DFT results

BeZn2Te3 in P3m1, at p = 1 GPa
functional: PBEsol+U+D3(BJ)-ATM
softest optical mode frequency at q = 0 (negative if unstable): 36.45 1/cm
average ε∞: 8.280
directionally averaged long-wavelength refractive index: 2.878
optical anisotropy Δn (ne − no): 0.025

KSrAs in F-43m
functional: SevenNet-l3i5 (machine-learned potential)
K0: 23 GPa

Zr2TaNbGe2 in Immm, +3% biaxial strain parallel to (001)
functional: GGA-PBEsol
remark: without LO-TO splitting
highest optical phonon frequency at Γ: 246 1/cm

AgLaY in Cmcm
functional: GGA-PBEsol
formation energy: -0.18 eV atom⁻¹

LaY2Tl3S3TeSe2 in Cm
functional: GGA-PBEsol
low-frequency dielectric constant: 22.7

ScZrSnN in P-3m1
functional: PET-OMAD-S (machine-learned potential)
Hill-averaged shear modulus GH: 66.55 GPa
VRH Young's modulus: 168.9 GPa
elastic constant C11: 204.2 GPa
elastic constant C12: 77.44 GPa
elastic constant C13: 80.90 GPa
elastic constant C33: 208.2 GPa

Li2ZnSiSe2S2 in C2
functional: rev-vdW-DF2
average electron effective mass: 0.32 m_0

Sc2Ni3Rh3B4 in Cmmm
functional: PET-OMat-S (machine-learned potential)
θD from elastic constants: 565.1 K

LiMgPtAs in F-43m
functional: HSE
νH: 0.378

MgSc2ZrO6 in R3
functional: rigid-ion Morse (force field)
K0: 184 GPa

Cd2GeSe4 in I-4
functional: PET-MAD-S 1.6 (machine-learned potential)
Hill-averaged shear modulus GH: 16.94 GPa
VRH Young's modulus: 43.50 GPa
elastic constant C11: 51.30 GPa
elastic constant C12: 33.69 GPa
elastic constant C13: 23.78 GPa
elastic constant C33: 41.92 GPa

Ba2CuNiO4 in C2/m
functional: TASK
magnetic moment per atom: 0.12 Bohr magnetons per atom